Simulation summary

Within PET-OMat-S+D3(BJ) (machine-learned potential), cubic intermetallic Mn$_{2}$CoAl (F$\bar{4}$3m) (biaxially strained by +3% in the (110) plane) is found to have an energy relative to the unstrained cell of 24.31 meV/atom and a mean in-plane stress, positive in tension of 10.14 GPa. tetragonal intermetallic CaMgZn$_{2}$Al (I$\bar{4}$m2) (biaxially strained by -1.5% in the (001) plane) was studied in r²SCAN+D3(BJ)-ATM (remark: doubtful), where its energy relative to the unstrained cell equals 2.830 meV/atom. Within r2SCAN meta-GGA, rhombohedral GeSi$_{3}$ (R3m) (biaxially strained by +0.8% in the (0001) plane) is found to have an energy relative to the unstrained cell of 1.749 meV/atom and a mean in-plane stress, positive in tension of 1.738 GPa. Within MACE-MPA-0 (machine-learned potential), tetragonal ruthenium oxide (P4$_{2}$/mnm) (biaxially strained by +2% in the (110) plane) is found to have an energy relative to the unstrained cell of 11.81 meV/atom and a mean in-plane stress, positive in tension of 8.746 GPa. gamma-tellurium(IV) oxide (-1.2% uniaxial deformation along [100]) was studied in DFT (PBEsol), where its energy relative to the unstrained cell equals 0.336 meV/atom and its uniaxial stress, positive in tension equals -0.595 GPa. rhombohedral In$_{2}$Al$_{2}$P$_{3}$As (R3m) (+2% uniaxial deformation along [0001]) was studied in GFN1-xTB (tight binding), where its energy relative to the unstrained cell equals 2.501 meV/atom and its uniaxial stress, positive in tension equals 1.755 GPa. Within r²SCAN+D3(BJ)-ATM+SOC, orthorhombic In$_{5}$P$_{4}$Sb (Imm2) (-3.6% (100) biaxial strain, out-of-plane dimension fixed) is found to have an energy relative to the unstrained cell of 36.18 meV/atom and a mean in-plane stress, positive in tension of -6.385 GPa. Within MS-B86bl, cadmoselite (cadmium(II) selenide) (-0.75% uniaxial deformation along [11$\bar{2}$0]) is found to have an energy relative to the unstrained cell of 0.296 meV/atom and a uniaxial stress, positive in tension of -0.339 GPa. Within r²SCAN+D3(BJ), trigonal InGaAlAs$_{3}$ (indium gallium aluminum arsenide) (P3m1) (-1.5% uniaxial deformation along [0001]) is found to have an energy relative to the unstrained cell of 2.278 meV/atom and a uniaxial stress, positive in tension of -1.931 GPa. tetragonal Al$_{5}$P$_{4}$As (I$\bar{4}$m2) (uniaxially strained by -3.6% along [100], zero transverse strain) was studied in MS-B86bl, where its energy relative to the unstrained cell equals 14.40 meV/atom and its uniaxial stress, positive in tension equals -6.117 GPa. Within r2SCAN meta-GGA, AgCd2InS4 (I-42m) (-3% biaxial strain in the (001) plane) is found to have an energy relative to the unstrained cell of 6.667 meV/atom and a mean in-plane stress, positive in tension of -1.453 GPa. Within PET-OMat-S+D3(BJ) (machine-learned potential), chalcopyrite-type zinc germanium diphosphide (-1.5% (001) biaxial strain, out-of-plane dimension fixed) is found to have an energy relative to the unstrained cell of 5.378 meV/atom and a mean in-plane stress, positive in tension of -3.020 GPa. Within r2SCAN meta-GGA, triclinic MgGa$_{2}$Se$_{3}$Te (P1) (uniaxially strained by +1.5% along [010], zero transverse strain) is found to have an energy relative to the unstrained cell of 0.993 meV/atom and a uniaxial stress, positive in tension of 0.770 GPa. hexagonal Mn$_{3}$Ge (P6$_{3}$/mmc) (-2.25% uniaxial deformation along [0001]) was studied in HISS (remark: doubtful), where its energy relative to the unstrained cell equals 1.912 meV/atom and its uniaxial stress, positive in tension equals -1.617 GPa. Within DFT-LDA, MgCdSSe (P3m1) (+3% biaxial strain in the (0001) plane, other dimensions held) is found to have an energy relative to the unstrained cell of 17.11 meV/atom and a mean in-plane stress, positive in tension of 3.394 GPa. θ-aluminium oxide (biaxially strained by -2% in the (001) plane) was studied in PET-MAD-S 1.6 (machine-learned potential), where its energy relative to the unstrained cell equals 9.853 meV/atom and its mean in-plane stress, positive in tension equals -8.622 GPa. Within DFT (PBEsol), triclinic CuBiW$_{2}$O$_{8}$ (copper bismuth tungsten oxide) (P1) (+1% (001) biaxial strain, out-of-plane dimension fixed) is found to have an energy relative to the unstrained cell of 2.144 meV/atom and a mean in-plane stress, positive in tension of 2.544 GPa. Within DFT (PBEsol), chalcopyrite CuBSe$_{2}$ (uniaxially strained by -4.5% along [001], zero transverse strain) is found to have an energy relative to the unstrained cell of 15.36 meV/atom and a uniaxial stress, positive in tension of -6.624 GPa. Within DFT (PBEsol), Mg2AgGaSe4 (I-42m) (+3.38% shear strain between [100] and [001]) is found to have an energy relative to the unstrained cell of 1.965 meV/atom and a shear stress of 0.740 GPa. orthorhombic BaSr$_{3}$Co$_{2}$Pd$_{2}$N$_{2}$ (Fmmm) (biaxially strained by +0.5% in the (010) plane) was studied in PET-MAD-S 1.6 (machine-learned potential), where its energy relative to the unstrained cell equals 0.698 meV/atom and its mean in-plane stress, positive in tension equals 1.067 GPa. tetragonal SrNi$_{2}$As$_{2}$ (strontium nickel arsenide) (I4/mmm) (biaxially strained by +1.5% in the (100) plane) was studied in MACE-MPA-0 (machine-learned potential), where its energy relative to the unstrained cell equals 3.183 meV/atom and its mean in-plane stress, positive in tension equals 1.829 GPa. tetragonal Zn$_{2}$OS (I$\bar{4}$2d) (biaxially strained by -2.4% in the (100) plane) was studied in MACE-MPA-0 (machine-learned potential), where its energy relative to the unstrained cell equals 5.301 meV/atom and its mean in-plane stress, positive in tension equals -2.285 GPa. Within r²SCAN+SOC, monoclinic ordered Rb0.5K0.5SbS2 (C2, no. 5) (+1.6% (001) biaxial strain) is found to have an energy relative to the unstrained cell of 1.499 meV/atom and a mean in-plane stress, positive in tension of 0.456 GPa. Within EAM (force field), tetrataenite (NiFe) (+1.2% shear deformation between [001] and [100]) is found to have an energy relative to the unstrained cell of 0.520 meV/atom and a shear stress of 1.224 GPa.